* tetragonal ZrTi6N7 (I4/mmm, #139), C_N center (site 1 of 4), x_C = 14.3%: HSE06 density of states within about 0.4 eV of the Fermi energy 0.293 states/eV per atom
* monoclinic MgY2Zn4 (C2/m, #12): HSE06 calculated band gap 0.00 eV
* Ti2Mo (I4/mmm), (001) surface, 14.1 Å film: r2SCAN calculated band gap 0.00 eV
* tetragonal LaYMn4Si4 (P4/mmm, #123), Re_Mn center, substituted fraction x = 1/12: HSE06 (remark: doubtful) substitution energy E_sub 0.06 eV
* trigonal GeP (P-3m1, #164), two-dimensional crystal, thickness of 4 layers: MACE-MPA-0+D3(BJ) (machine-learned potential) cleavage energy E_cl 0.60 J m-2
* Ta2WMoO11 (R3m), Nb substituting for Ta (site 2 of 2), 1 in 4: DSH calculated largest gap near E_F 5.348 eV, calculated energy separation between the highest filled and lowest empty states 5.348 eV
* (11-20) hexagonal IrRhZn4Si2 surface (P-6m2, #187), slab thickness = 8.1 Å: HSE06 calculated band gap 0.00 eV
* gamma-Y2Si2O7 (P21/c, #14), Sb_Si center, substituted fraction x = 1/8: PBEsol substitution energy E_sub 6.55 eV